{"formula": "CaSi2O5", "sg": "P-1", "case": "Bi substituting for Si (site 2 of 5), 1 in 8", "xc": "hybrid DFT (HSE06)", "a-axis length [Å]": 7.125, "length of lattice vector b [Å]": 7.705, "lattice constant c [Å]": 7.623, "mean dopant–neighbour distance over the 6 closest atoms [Å]": 2.232, "ΔV_atom/V_atom [%]": 17.74}
{"formula": "ilmenite ZnSnO3", "case": "Ta at the Sn position, substitution level 1/8", "xc": "DFT (r2SCAN)", "a-axis length [Å]": 5.317, "lattice constant c [Å]": 14.10, "mean dopant–neighbour distance over the 6 closest atoms [Å]": 2.009, "ΔV_atom/V_atom [%]": 0.931}
{"formula": "tetragonal La5CoSn", "sg": "P4/mmm, no. 123", "xc": "DFT (r2SCAN)", "a-axis length [Å]": 4.997, "lattice constant c [Å]": 8.285, "density [g/cm3]": 7.000, "mean nearest-neighbour (NN) spacing [Å]": 3.134, "average distance from Sn to its 12 nearest neighbors [Å]": 3.549}
{"formula": "Mn2Hg5", "case": "(100) slab, approximately 10 Å thick", "xc": "DFT-PBEsol", "a-axis length [Å]": 2.921, "length of lattice vector b [Å]": 9.695, "mean nearest-neighbour (NN) spacing [Å]": 2.808, "distance between the outermost atomic planes [Å]": 9.146}
{"formula": "Ti3Ta2Ru4Co", "sg": "P4mm", "xc": "DFT (r2SCAN)", "a-axis length [Å]": 3.056, "lattice constant c [Å]": 15.67, "density [g/cm3]": 11.00, "mean nearest-neighbour (NN) spacing [Å]": 2.654, "minimum nearest-neighbour distance [Å]": 2.587}
{"formula": "hexagonal Zn2In3", "sg": "P63/mmc, no. 194", "case": "Al at the In position (10-fold site), substitution level 1/18", "xc": "DFT (r2SCAN)", "a-axis length [Å]": 4.478, "lattice constant c [Å]": 12.78, "mean dopant–neighbour distance over the 10 closest atoms [Å]": 3.042, "ΔV_atom/V_atom [%]": -1.284}
{"formula": "delafossite CuInO2", "sg": "R-3m", "case": "Se substituting for In, 1 in 7", "xc": "DFT (r2SCAN)", "a-axis length [Å]": 3.310, "lattice constant c [Å]": 17.47, "mean dopant–neighbour distance over the 6 closest atoms [Å]": 2.099, "ΔV_atom/V_atom [%]": 0.414}
{"formula": "tetragonal La3Zn2Ga", "sg": "P4/mmm, no. 123", "case": "Ag at the Zn position, substitution level 1/8", "xc": "DFT (r2SCAN)", "a-axis length [Å]": 3.746, "lattice constant c [Å]": 11.40, "mean dopant–neighbour distance over the 8 closest atoms [Å]": 3.316, "ΔV_atom/V_atom [%]": 0.431}
{"formula": "tetragonal GaAlNP", "sg": "P-4m2, no. 115", "case": "Sn at the Al position, substitution level 1/8", "xc": "DFT (r2SCAN)", "a-axis length [Å]": 3.534, "lattice constant c [Å]": 9.888, "mean dopant–neighbour distance over the 2 closest atoms [Å]": 2.190, "ΔV_atom/V_atom [%]": 2.040}
{"formula": "monoclinic SnGe2STe2", "sg": "Pm, no. 6", "case": "In at the Sn position (next to 3 S and 3 Te), substitution level 1/4", "xc": "DFT (r2SCAN)", "a-axis length [Å]": 7.589, "length of lattice vector b [Å]": 4.098, "lattice constant c [Å]": 10.79, "mean dopant–neighbour distance over the 6 closest atoms [Å]": 3.183, "ΔV_atom/V_atom [%]": -2.074}
{"formula": "Ni5AsTe2", "case": "P substituting for As in a sheet, 1 in 4", "xc": "DFT (r2SCAN)", "remark": "doubtful: the cells may differ in a second way, such as a distortion that only some of them made, so their differences needn't come from the stated change", "a-axis length [Å]": 3.850, "distance between the outermost atomic planes [Å]": 6.107, "mean dopant–neighbour distance over the 12 closest atoms [Å]": 2.479}
{"formula": "orthorhombic LaIr2Al3", "sg": "Cmcm, no. 63", "xc": "DFT (r2SCAN)", "a-axis length [Å]": 10.01, "length of lattice vector b [Å]": 7.902, "lattice constant c [Å]": 5.603}